DFT results

formula & space group & system & method & remark & ²⁹Si principal hyperfine coupling constant (smallest in magnitude) [MHz] & middle principal silicon-29 HFC value by magnitude [MHz] & ²⁹Si principal hyperfine coupling constant of largest magnitude [MHz] \\
\hline
4H-SiC & - & complex formed by a substitutional titanium impurity at the silicon site and interstitial hydrogen, 4H polytype, charge 0, spin 1/2, on the quasi-cubic site of Si, about Cs symmetry, nucleus: Si with 4 C at 1.84 to 1.93 Å, 2.83 Å from the atom with the most spin & HSE06 & this charge is never the stable one; the isotropic part lacks core polarization & -43.1 & -43.5 & -46.9 \\
beta-Si$_{3}$N$_{4}$ & - & complex formed by a substitutional carbon impurity at the nitrogen site and a substitutional magnesium impurity at the silicon site, charge 0, spin 1/2, on the N site with 3 Si at a mean 1.73 Å, about C1 symmetry, nucleus: Si with 3 N at 1.71 to 1.73 Å and 1 C at 1.91 Å, 1.91 Å from the atom with the most spin, the higher in isotropic coupling's size of 2 such & HSE06 & the isotropic part lacks core polarization & 26.4 & 30.7 & 33.8 \\
diamond cubic Si & Fd-3m & Au on Si's site next to S on Si's site, charge +1, spin 1, about C3v symmetry, nucleus: Si with 4 Si at 2.35 to 2.36 Å, 5.93 Å from the atom with the most spin, mean of 6 alike & HSE06 & the ground state is unsure; the isotropic part lacks core polarization & -8.59 & -8.91 & -15.8 \\
orthorhombic Si$_{2}$N$_{2}$O & Cmc2$_{1}$ & substitutional vanadium impurity at the silicon site, charge -2, spin 3/2, about C1 symmetry, nucleus: Si with 1 O at 1.63 Å and 3 N at 1.63 to 1.75 Å, 3.06 Å from the atom with the most spin & HSE06 & the isotropic part lacks core polarization & -7.93 & -8.97 & -9.77 \\
hexagonal BN & - & complex formed by a substitutional silicon impurity at the boron site and a substitutional silicon impurity at the boron site, at the measured lattice, charge +1, spin 1/2, about C1 symmetry, nucleus: Si with 4 N at 1.65 to 1.93 Å, part of the defect, 2.81 Å from the atom with the most spin & HSE06 & the isotropic part lacks core polarization & 1.23 & 3.09 & 3.84 \\
monoclinic HfO2 & P21/c & F on O's site next to Si on Hf's site, charge 0, spin 1/2, on the O site with 3 Hf at a mean 2.08 Å, about C1 symmetry, nucleus: Si with 3 O at 1.68 to 1.72 Å, part of the defect and with the most spin & HSE06 & the isotropic part lacks core polarization & -1842 & -1842 & -2013 \\
HfSiO4 & I41/amd & Si on Hf's site next to Y on Hf's site, charge 0, spin 1/2, about Cs symmetry, nucleus: Si with 4 O at 1.59 to 1.65 Å, 3.1 Å from the atom with the most spin & HSE06 & a lower, rearranged state exists; the isotropic part lacks core polarization & 0.63 & 1.65 & 1.83 \\